formula & case & functional & result \\
\hline
single gas-phase pair of neutral Cr and Cs atoms & spin treatment: unrestricted, state: lowest found & scalar-relativistic r2SCAN & expectation value of S² (1.3 Å apart) 3.76; expectation value of S² (1.4 Å apart) 3.77; expectation value of S² (1.5 Å apart) 3.78; expectation value of S² (1.6 Å apart) 3.80; expectation value of S² (1.8 Å apart) 8.79; expectation value of S² (2 Å apart) 8.85 \\
single gas-phase pair of neutral He and Xe atoms & spin treatment: unrestricted, state: lowest found & scalar-relativistic r2SCAN & expectation value of S² (0.8 Å apart) 0.00; expectation value of S² (0.9 Å apart) 0.00; expectation value of S² (1 Å apart) 0.00; expectation value of S² (1.1 Å apart) 0.00; expectation value of S² (1.2 Å apart) 0.00; expectation value of S² (1.3 Å apart) 0.00 \\